{"compound": "PdPt7Bi2P2", "space_group": "I4/mmm", "method": "r²SCAN", "states at the Fermi level [per eV per atom]": 0.52}